Q: What does rev-vdW-DF2 give for the band of the bend of OH bonded to two Al (the 3rd highest in wavenumber of 3 such; one mode per cell) at the reacting site after the step O-H* + MoF6 → O-MoF5* + HF on surface-hydroxylated α-Al$_2$O$_3$(0001) with bridge-bonded OH at an areal density of 15.3 nm⁻² (lateral cell size 1.4 nm²) (remark: not checked against measurements; the product may have lower forms)?
A: The IR intensity per cell with the field normal to the surface is 5.9 km/mol.

Q: What does dielectric-dependent range-separated hybrid r2SCAN give for P_In in free-standing monolayer InSe (remark: a charge is only barely stable)?
A: The q at E$_F$ = E$_{VBM}$ + E$_g$/2 is 0.00 e, the q$_{max}$ (stable charge states) is 2 e and the lowest thermodynamically stable charge state is -2 e.

Task: estimate the r2SCAN+rVV10//rev-vdW-DF2 result for Mo(CO)(NO) adsorbed on Mo(111) (remark: the same calculation in rev-vdW-DF2 missed its lab check; some starts fell apart, so it may be short-lived).
Answer: energy of formation from Mo(s), CH$_4$(g), H$_2$O(g), NH$_3$(g) and H$_2$(g) 1.86 eV

Task: estimate the r2SCAN on r2SCAN+rVV10 geometries result for the reaction Si-CH3 + H2 → Si-H + CH4 of one molecule with one Si-CH3 bond in hydrogenated amorphous silicon carbonitride (a-SiCN:H, 39 at.% H, Si$_{36}$N$_{22}$C$_{28}$H$_{54}$ cell) (for one representative 1.87 Å Si–C bond, attacked Si coordinated by 2 N and 2 C, leaving C by 3 H and 1 Si, at 107°, 111° and 115° to the breaking bond) (remark: the same calculation in r2SCAN+rVV10 missed its lab check on reaction energies; the glass is a bond-switching model).
Answer: final-state energy relative to the free reactant molecule and pristine glass (by-product in the gas phase, negative if exoergic) -0.38 eV

Q: What does r2SCAN+rVV10 give for the band of the antisymmetric Hf-O stretch of O bonded to four Hf (mixed with the skeletal bend at Hf bonded to two Cl and three O; skeletal bend at Hf bonded to six O; one mode per cell) at the reacting site before the step (O)2HfCl2* + H2O → (O)2HfCl(OH)* + HCl (earlier: HfCl4 binds at O-H and loses Cl as HCl, then the grafted group loses Cl as HCl to another O-H) on hydroxylated monoclinic HfO$_2$(-111) slab carrying 2.3 bridging and 2.3 terminal OH groups per square nanometer (lateral cell size 1.3 nm²) (remark: not checked against measurements; less sure, as it couples to atoms that were held)?
A: The IR intensity per cell with the field normal to the surface is 15 km/mol.

Q: What does r²SCAN give for Al$_2$Pt (Fm-3m) (CaF2-type, under uniaxial tensile stress along [110]) (remark: not checked against measurements; in r2SCAN an instability sets in before the peak; the crystal gives way abruptly)?
A: The critical engineering strain ε$_c$ at peak tensile stress is 21.9 %.

Q: What does optB88-vdW//rev-vdW-DF2 give for the dissociation step *Si$_2$ → 2 *Si on the (111) facet of Al$_3$Sc terminated by both Al and Sc (remark: not checked against measurements)?
A: The energy change of the surface reaction, each species adsorbed on its own is -0.65 eV.

Q: What does CCSD(T)//ωB97X-D3(BJ) give for the gas-phase dissociation Ru(Me-amd) → Ru + Me-amd (Me-amd: N,N'-dimethylacetamidinato) (remark: not checked against measurements; a ground state's spin is unsure; an atom's spin-orbit lowering may be too small)?
A: The ΔE$_{diss}$(0 K) is 2.90 eV.

Task: estimate the B2GP-PLYP-D3(BJ)//ωB97X-D3(BJ) result for the gas-phase ion-pair formation e⁻ + Ni(EtCp) → Ni⁺ + EtCp⁻ + e⁻ (remark: not checked against measurements).
Answer: thermodynamic energy threshold E$_{thr}$ at 0 K 8.70 eV

Q: What does LAK with a full core hole on r2SCAN geometries give for the mean spectrum of 8 random O atoms in amorphous indium gallium zinc oxide with an atomic ratio of In:Ga:Zn = 3:1:1 (no defects, quench #1, broadening = 1 eV, energy calibrated to expt. ZnO peak) (remark: such values missed their lab check; a learned potential made the glass)?
A: The X-ray absorption onset E$_{onset}$ at the O K edge (0.25 Mb criterion) is 531.74 eV, the O K-edge XAS centroid (528–548 eV) is 538.35 eV, the E$_{peak}$ (O K-edge XAS, peak 1 of 2) is 534.3 eV and the absorption peak position E$_{peak}$ at the O K edge (peak 2 of 2) is 546.1 eV.

Q: What does LAK on r2SCAN geometries give for an O atom (bonded to 1 In and 3 Zn; 3.88 Å from the defect) at an O vacancy holding two H (charge +2; as one H on metal and a hydroxyl; the missing O was bonded to 1 Ga and 2 Zn; nearest metals Ga at 2.1 Å, Zn at 2.2 Å, Zn at 2.5 Å, Zn at 3.3 Å and Ga at 3.9 Å) in amorphous InGaZnO4 of low density (5.53 g/cm³) (remark: such values missed their lab check; a learned potential made the glass)?
A: The oxygen-17 quadrupolar coupling C_Q is 1.81 MHz.

Task: estimate the RPBE on r2SCAN+rVV10 geometries result for a shorted capacitor of polar (Pca21) Hf0.5Zr0.5O2 (111) between Ru(0001) electrodes (6 cation planes thick, ordered alloy, hcp Ru strained to fit the film, abrupt single-domain model, polarization counted from cubic fluorite, with 1/2 O removed and 1/2 F added for each outermost cation at its top interface) (remark: not checked against measurements).
Answer: shift in the average of the top and bottom electron barriers on switching the polarization from down to up 0.02 eV and energy per unit area for upward polarization relative to downward -0.06 J m-2

Task: estimate the r²SCAN result for an O atom (bonded to 2 In and 2 Ga; to 1 In and 2 Ga without the defect; 3.95 Å from the defect) at interstitial H (charge +1; as a hydroxyl; nearest metals Ga at 2.3 Å, Zn at 2.5 Å, Zn at 2.9 Å, In at 3.0 Å and In at 3.1 Å) in amorphous indium gallium zinc oxide with an atomic ratio of In:Ga:Zn = 2:2:1 (remark: such values missed their lab check; a learned potential made the glass).
Answer: oxygen-17 quadrupolar coupling C_Q -2.29 MHz and electric field gradient asymmetry parameter 0.40

Task: estimate the PBEsol result for wurtzite-type AlN with calcium substituted on 16.7% and titanium on 16.7% of the cation sites ((0001)-oriented film at -1% biaxial strain, single Al$_{32}$Ca$_8$Ti$_8$N$_{48}$ special quasirandom structure, monodomain) (remark: not checked against measurements).
Answer: stiffness coefficient C11 280 GPa, stiffness coefficient C12 138 GPa, stiffness coefficient C13 116 GPa, stiffness coefficient C33 242 GPa and stiffness coefficient C44 74 GPa

Q: What does DD-r2SCAN give for interstitial ruthenium (Ru$_\text{i}$) diffusion in InP (path: the lowest for long-range travel, charge 0) (remark: a rival form or path lies close; the same calculation in r2SCAN missed its lab check)?
A: The activation volume for migration (positive when the barrier increases with pressure) is 1.9 Å³, the lowest slope of migration energy vs. tensile biaxial strain in the (001) plane among hop orientations is -18 meV/%, the highest slope of migration energy vs. tensile biaxial strain in the (001) plane among hop orientations is 11 meV/%, the lower limit over orientations of the slope of hopping barrier versus tensile strain, uniaxial loading along [110] is -32 meV/% and the largest (most positive) strain coefficient of the migration energy among orientations, under uniaxial tension along [110] is 14 meV/%.

Q: What does PBEsol give for Ruddlesden-Popper-type Sr$_3$Ti$_2$O$_7$ with lead substituting for 4 of the strontium atoms in 2 formula units (lowest arrangement found, stress-free, space group P-1, the ideal Ruddlesden-Popper cell's axes a ≤ b) (remark: the same calculation in r2SCAN+rVV10 missed its lab check; functionals give different space groups)?
A: The soft-mode frequency along the a axis is 125 cm⁻¹, the soft-mode frequency along the b axis is 103 cm⁻¹, the soft-mode frequency ω$_s$ in the c direction is 52 cm⁻¹, the a-axis soft-mode contribution normalized to the a-axis ionic dielectric constant is 0.53, the soft-mode fraction of the ionic dielectric constant along b is 0.11 and the c-axis soft-mode contribution normalized to the c-axis ionic dielectric constant is 0.40.

Task: estimate the B3LYP-D4/C-PCM with no outer waters result for C$_5$H$_{11}$NO$_2$S (solvent: water) (singlet, protonated at amine N; ligand, in any protonation state: L-methioninate).
Answer: N–H bond length for the most positively charged H 1.028 Å and zero-point energy (ZPE) 437.8 kJ/mol

Q: What does r²SCAN give for an In atom (neighbours O at 2.07, 2.13, 2.19, 2.20 and 2.25 Å; H at 1.85 Å; nearest metal In at 3.13 Å; 1.85 Å from the defect) at interstitial H (charge -1; as H on metal; nearest metals In at 1.9 Å, Ga at 2.4 Å, In at 2.6 Å, Ga at 2.9 Å and In at 3.0 Å) in amorphous In-Ga oxide (In:Ga = 2:1) (remark: not checked against measurements; a learned potential made the glass; usually not the lowest form at this charge; without the cell's charged background, about 0.2 eV higher per unit of positive charge; with the core hole its sign may differ)?
A: The initial-state In 1s core-level binding energy shift relative to the In average in the defect-free film is -0.55 eV and the initial-state In 1s core-level binding energy shift relative to the same atom in the defect-free structure is -0.27 eV.

Task: estimate the RPBE result for RhAl (CsCl prototype), Σ3 (112)[1-10] symmetric tilt grain boundary, Si on Rh site (one segregated atom for every 0.87 nm² of boundary) (remark: not checked against measurements).
Answer: ΔW$_{sep}$ per solute atom (Rice-Wang), solute at the most stable site of either fracture surface, negative for embrittlement -1.93 eV

Task: estimate the DD-RSH-CAM result for Al on W's site in WO3 (P21/c) (remark: a charge may not be stable).
Answer: ZPL position for electron capture by a center of charge +2 1.98 eV, lattice reorganization energy λ (e⁻ capture, initial q = +2) 1.53 eV, ⟨ħω⟩ (e⁻ capture, initial q = +2) 101 meV and classical energy barrier to non-radiative electron capture by the defect in charge state +2 0.03 eV

Q: What does DD-r2SCAN give for Al on Zr's site next to interstitial H in monoclinic ZrO2 (P21/c) (in its lowest form at each charge) (remark: not checked against measurements)?
A: The lowest principal value of the defect elastic dipole, q = -2, Fermi energy at the valence-band maximum (expansion positive) is -12.7 eV, the middle eigenvalue of the elastic dipole tensor, charge state -2, E$_F$ at the valence band maximum (positive for lattice expansion) is 0.1 eV and the largest elastic dipole eigenvalue at charge -2, Fermi energy at the valence-band maximum (positive if the lattice expands) is 5.7 eV.

Q: What does r²SCAN give for an H on metal at an O vacancy holding two H (charge 0) in amorphous Ga-Zn oxide (Ga:Zn = 5:1) (remark: such values missed their lab check, which had only other elements; a learned potential made the glass)?
A: The mean magnitude of the ²H quadrupolar coupling constant C_Q over 4 sites is 0.080 MHz, the smallest ²H NMR quadrupolar coupling magnitude C_Q in a set of 4 sites is 0.068 MHz, the upper end of the range of ²H C_Q magnitudes at 4 sites is 0.091 MHz and the standard deviation (1σ) of the magnitude of the ²H quadrupolar coupling constant C_Q over 4 sites is 0.011 MHz.

Task: estimate the harmonic transition-state theory on rev-vdW-DF2 result for the reaction SiClI* → SiCl* + I* on Si-terminated C54-TiSi2(111) (remark: this method missed its lab check on barriers).
Answer: decadic logarithm of the forward rate coefficient in s⁻¹ at 200 °C 8.2, decadic logarithm of the forward rate coefficient in s⁻¹ at 300 °C 9.0, decadic logarithm of the forward rate coefficient in s⁻¹ at 400 °C 9.5 and log10 k$_b$ (s⁻¹ per site, unit coverages) at 300 °C 7.8

Task: estimate the ωB97X-D3(BJ) result for the transition state for gas-phase oxidative addition of CH$_3$OH to CuCl to give CuH(CH$_3$O)Cl (triplet PES).
Answer: O-H distance (breaking bond) 1.34 Å, MBO of the breaking O–H bond 0.33, d(Cu–O) of the forming bond 1.91 Å, BO_Mayer(Cu–O) of the forming bond 0.58, d(Cu–H) of the forming bond 1.75 Å and BO_Mayer(Cu–H) of the forming bond 0.59